With r2SCAN meta-GGA, we obtain for Ti at the [1-210](10-13) STGB in hcp Ru (tilt axis [1-210], boundary plane (10-13)) (one solute per 0.67 nm² of boundary area) (remark: only its sign was checked against measurements; the host has moments that may be an artifact) a Rice-Wang change in the work of separation per solute atom (negative if embrittling) (solute at its most stable site on either fracture surface) of -0.14 eV and a change in the work of separation per area (solute at its most stable site on either fracture surface) of -0.03 J/m².
Calculations on Fe on Ga's site in wurtzite GaN (P63mc) (charge -1, spin 2, about Cs symmetry, nucleus: N with 3 Ga at 1.90 to 1.91 Å and 1 Fe at 2.06 Å, 2.06 Å from the atom with the most spin) with DD-PBE0 on HSE06 geometries yield an isotropic ¹⁴N hyperfine coupling a of 2.98 MHz, an axial ¹⁴N hyperfine coupling b (A∥ = a + 2b) of 0.57 MHz, a quadrupole coupling eQVzz/h of ¹⁴N of -1.29 MHz and a net spin on the atom (in its Voronoi cell) of 0.061 electrons.
Calculations on hafnium-site silicon in ordered Hf0.5Zr0.5O2 (Pc) (polar orthorhombic phase, Hf and Zr in alternate (001) planes, charge +1, spin 1/2, about C1 symmetry, nucleus: Zr with 7 O at 2.03 to 2.27 Å, 3.73 Å from the atom with the most spin) with DD-PBE0 on HSE06 geometries (remark: the isotropic part is numerically unsure by about 3 MHz; the isotropic part lacks core polarization) yield an isotropic ⁹¹Zr hyperfine coupling a of 2.10 MHz.
With r²SCAN-D4//ωB97X-D3(BJ), we obtain for gaseous Fe(OH)(Me-amd) (name: (N,N'-dimethylacetamidinato)(hydroxo)iron) (remark: not checked against measurements) a vertical ionization energy of 6.76 eV, an adiabatic ionization energy of 6.59 eV, an adiabatic electron affinity (the anion is rearranged) of 0.32 eV and an anion vertical detachment energy (the anion is rearranged) of 1.11 eV.
With PBEsol on r²SCAN geometries, we obtain for Mg on Si's site in TiSi2 (Fddd) (rich limits set by the pure elements or spontaneous vacancies, ignoring other compounds) (remark: not checked against measurements) a solution energy (Ti-rich, Mg from bulk Mg) of 0.90 eV and a solution energy (Si-rich, Mg from bulk Mg) of 1.90 eV.
With r²SCAN+rVV10, we obtain for the reaction O-SiH(NMe2)2* + H → O-SiH(NMe2)* + HNMe2 (ligand's removal by a hydrogen atom; following O-H* + SiH(NMe2)3 → O-SiH(NMe2)2* + HNMe2; the grafted Si is bonded to one O of the surface) on α-cristobalite SiO2(101) with single silanols (one OH per surface Si) at 4.9 per nm² (periodic surface cell, 1.63 nm²) (remark: the saddle covers only part of the step) a zero-point correction to the activation barrier (from the adsorbed state) of 0.06 eV and a zero-point correction to the transition-state energy (relative to the separated reactants) of 0.12 eV.
Calculations on a gallium-on-zinc antisite defect next to a zinc-on-gallium antisite defect in indium gallium zinc oxide (InGaZnO4) (P2/m) (Ga/Zn row ordering, +1 charge state, spin-1/2, near-C1 symmetry) with HSE06 hybrid DFT yield a net spin on all the Ga atoms of -0.01 electrons, a net spin on all the In atoms of 0.00 electrons, a net spin on all the O atoms of 1.00 electrons and a net spin on all the Zn atoms of 0.02 electrons.
With DFT (PBEsol), we obtain for the close-packed step with a triangular microfacet (type B) between (111) terraces of cobalt disilicide (CoSi2) (fluorite structure, unreconstructed, terrace ending in a whole Si-Co-Si layer, one layer high, from the vicinal (221) surface with terraces 10.8 Å wide, second lowest-energy edge termination in PBEsol at midway chemical potentials, whose least coordinated atom is Si with 4 neighbours, with 1 more Si atom per period than the crystal and its terraces would have, for the Co atom with 7 neighbours within 2.76 Å) an outward displacement from the bulk site (normal to the vicinal surface) of 0.00 Å, a mean change in its bond lengths from the bulk of -0.3 % and a centre of its occupied d states (relative to the Fermi level) of -2.18 eV.
Calculations on the elementary step CCHCHCHC* + * → CHCHC* + CHC* on Si-terminated Mo3Si(110) with RPBE//rev-vdW-DF2 yield an activation barrier from the adsorbed reactant of 1.43 eV.
Calculations on clean monoclinic ZrO2(-111) substrate after NF3 adsorption (coverage 0.75 per nm², reacted: split into NO (with O from the surface, unbound) and 3 × F (on Zr), 3 F-N bonds opened) with r²SCAN+rVV10 (remark: not checked against measurements; other products may be lower) yield a reactive adsorption energy from the gas (negative if exothermic) of -6.00 eV.
With r²SCAN+rVV10, we obtain for the reaction [CH3O]* + Mo(PhEt)2 → [CH3O]Mo(PhEt)* + PhEt (Mo(PhEt)2 = bis(ethylbenzene)molybdenum) at a full inhibitor layer of trimethoxy(propyl)silane (bound by Si(nPr)(OMe)3 → SiC5H13O2* + CH3O*; 1.7 per nm²), less one molecule per cell, on bare TiN(100) (1.78 nm² cell) (remark: not checked against measurements; from a constrained structure, not a true saddle; its electronic state is in doubt) a transition-state energy (relative to the separated reactants) of 1.58 eV and an activation barrier (from the adsorbed state) of 2.57 eV.
With B2GP-PLYP-D3(BJ)//ωB97X-D3(BJ), we obtain for the reaction AlH(SiH3)(g) → Al(SiH3)(g) + H(g) (remark: not checked against measurements) a bond dissociation energy at 0 K of 2.13 eV.
With r²SCAN+rVV10, we obtain for iPrOH adsorbed on W(110), with half a layer of O in threefold hollows (2×1) (intact molecule, surface coverage 0.88 nm^-2) a net Bader charge on the adsorbate of 0.08 e and a work function change on adsorption of -1.05 eV.
Calculations on the reaction N-H* + Hf(NMe2)4 → N-Hf(NMe2)3* + HNMe2 (Hf(NMe2)4 = tetrakis(dimethylamido)hafnium) at a full inhibitor layer of 1,2,4-triazole (bound by triazole + NH2* → C2H2N3* + NH3; 3.4 per nm²), less one molecule per cell, on a-Si3N4 with an areal density of 4.3 per nm² for NH2 and 4.3 per nm² for NH (10 Pa gas pressure, 1.16 nm² cell) with transition-state theory on rev-vdW-DF2//r²SCAN+rVV10 (remark: not checked against measurements; its edge-sharing tetrahedra may be unusually reactive; one patch of a glass that a learned potential made; the slab has a lower form; with estimated vibrations) yield a log10 of the net rate per site in s⁻¹, ignoring competing reactions (150 °C) of -7.5, a log10 of the net rate per site in s⁻¹, ignoring competing reactions (250 °C) of -7.2 and a log10 of the net rate per site in s⁻¹, ignoring competing reactions (350 °C) of -7.1.
Calculations on rock-salt MgO with 1 Be for Mg in 16 formula units ((001) film at -1% biaxial strain, space group Cm, pseudocubic axes a ≤ b, single domain at 0 K and fixed strain) with r²SCAN+rVV10 with PBEsol's Born charges and ε∞ (remark: this method missed its lab check; r2SCAN+rVV10 misses the rise in permittivity seen in real (Be,Mg)O films) yield a lowest principal static permittivity of 8.96, a middle principal static permittivity of 9.45 and a highest principal static permittivity of 10.8.
Calculations on an isolated pair of neutral Na and La atoms (lowest electronic state found, relative to the separate atoms) with scalar-relativistic Hartree-Fock (remark: not checked against measurements) yield an interaction energy (0.2 Å apart) of 10790.4 eV, an interaction energy (0.25 Å apart) of 6652.5 eV, an interaction energy (0.3 Å apart) of 4421.7 eV, an interaction energy (0.35 Å apart) of 3056.3 eV, an interaction energy (0.4 Å apart) of 2151.9 eV and an interaction energy (0.45 Å apart) of 1555.8 eV.